{"compound": "zirconium molybdenum nitride (ZrMoN)", "space_group": "P4/nmm", "method": "r2SCAN+SOC", "formation energy [eV per atom]": -1.28}
{"compound": "Mg₈Ag₆Sn intermetallic", "space_group": "R3̄", "method": "HSE06", "remark": "doubtful: it includes the strain energy of another functional's geometry", "formation energy [eV per atom]": -0.12}
{"compound": "Cd3Se2Te", "space_group": "Imm2", "method": "r2SCAN", "formation energy [eV per atom]": -0.69}
{"compound": "Ca₆ZnAl intermetallic", "space_group": "C2/m", "system": "Ca(Zn)⁰, cell size N_atoms = 32", "method": "HSE06", "density of states within about 0.4 eV of the Fermi level [states/eV per atom]": 0.646}
{"compound": "hafnium titanium gold nitride (HfTiAuN)", "space_group": "Cmcm", "system": "(001)-oriented surface, film thickness 4.3 Å", "method": "r2SCAN", "work function [eV]": 3.82}
{"compound": "Fe2Hf3Si4", "space_group": "C2/m", "system": "(010) surface, 7.8 Å film", "method": "r2SCAN", "magnetic moment [μB per atom]": 0.42}
{"compound": "PdCu₄ intermetallic", "space_group": "C2/m", "system": "Au(Pd), on 1 of 6 sublattice sites", "method": "MACE-MPA-0 (machine-learned potential)", "substitution energy [eV]": 0.31}
{"compound": "KTlTe2", "space_group": "I4/mcm", "method": "PBEsol", "bulk modulus [GPa]": 19}
{"compound": "PdAl", "space_group": "P213", "system": "Mg substituting for Pd, 1 in 16", "method": "PBEsol", "remark": "doubtful", "substitution energy [eV]": 1.61}
{"compound": "In5As2Sb3", "space_group": "C2/m", "system": "(110) surface, 7.8 Å film", "method": "r2SCAN", "remark": "doubtful: the cells may differ in a second way, such as a distortion that only some of them made, so their differences needn't come from the stated change", "density of states within about 0.2 eV of the Fermi level [states/eV per atom]": 0.178}
{"compound": "Mg6GaO8", "space_group": "Fm-3m", "system": "neutral Mg interstitial, 30-atom cell, from the pure elements", "method": "r2SCAN-L", "remark": "doubtful: it includes the strain energy of another functional's geometry", "formation energy [eV]": -7.99}
{"compound": "Ba₄Sr₂O₅N", "space_group": "P1", "system": "pair arrangement: intermediate", "method": "PBEsol", "remark": "doubtful: the cell, or its vacuum, may be too small for this result", "interaction energy of the pair (negative for attraction) [eV]": -0.101}